Calculated properties

PET-OMAD-S+D3(BJ) (machine-learned potential) gives tetragonal Al5As2Sb3 in I-4m2 ((001) biaxial strain, ε = -2%) an E(ε) − E(0) of 5.460 meV atom⁻¹ and an average in-plane stress (σ_xx + σ_yy)/2 (tensile > 0) of -1.720 GPa. AM05 gives rhombohedral NaBi2TaO6 in R3 ((10-10) biaxial strain, ε = -3%) an E(ε) − E(0) of 8.323 meV atom⁻¹ and an average in-plane stress (σ_xx + σ_yy)/2 (tensile > 0) of -3.180 GPa. PET-OMat-S (machine-learned potential) gives trigonal Sc2AlN3 in P-3m1 ((0001) biaxial strain, ε = +1.6%) an E(ε) − E(0) of 7.921 meV atom⁻¹ and an average in-plane stress (σ_xx + σ_yy)/2 (tensile > 0) of 7.371 GPa. LDA gives D03 Cu3Al (ε_[001] = +2%, uniaxial) (remark: doubtful: the k-mesh, or the interpolation on it, may be too coarse) an E(ε) − E(0) of 0.859 meV atom⁻¹ and a uniaxial stress (tension positive) of 0.465 GPa. r2SCAN+D3(BJ)-ATM gives Sr3Ca3SnS8 in R-3m (-3% uniaxial strain along [11-20]) an E(ε) − E(0) of 5.639 meV atom⁻¹ and a uniaxial stress (tension positive) of -2.334 GPa. r2SCAN predicts that tetragonal BeH2 in I-42d (ε_[100] = -1.2%, uniaxial) has an E(ε) − E(0) of 0.307 meV atom⁻¹ and a uniaxial stress (tension positive) of -0.703 GPa. r2SCAN+D4 gives hexagonal CaO in P6_3/mmc ((0001) biaxial strain, ε = -0.75%) an E(ε) − E(0) of 1.369 meV atom⁻¹ and an average in-plane stress (σ_xx + σ_yy)/2 (tensile > 0) of -2.171 GPa. r2SCAN gives RbBrF2 in R-3m (-2.25% biaxial strain in the (0001) plane) an E(ε) − E(0) of 1.544 meV atom⁻¹ and an average in-plane stress (σ_xx + σ_yy)/2 (tensile > 0) of -0.408 GPa. r2SCAN+SOC gives MgHgSe2 in P-4m2 (+2.4% biaxial strain in the (001) plane) an E(ε) − E(0) of 4.056 meV atom⁻¹ and an average in-plane stress (σ_xx + σ_yy)/2 (tensile > 0) of 0.969 GPa. PET-OMAD-S (machine-learned potential) gives cubic KSrRhH6 in F-43m ((110) biaxial strain, ε = +2%) an E(ε) − E(0) of 1.994 meV atom⁻¹ and an average in-plane stress (σ_xx + σ_yy)/2 (tensile > 0) of 1.218 GPa. SevenNet-0+D3(BJ) (machine-learned potential) predicts that trigonal SrCuO6I in P312 (ε_[1-100] = +1.5%, uniaxial) has an E(ε) − E(0) of 0.790 meV atom⁻¹ and a uniaxial stress (tension positive) of 1.250 GPa. rev-vdW-DF2 gives 3R-MoS2 in R3m ((0001) biaxial strain, ε = -2.4%) an E(ε) − E(0) of 18.30 meV atom⁻¹ and an average in-plane stress (σ_xx + σ_yy)/2 (tensile > 0) of -7.045 GPa.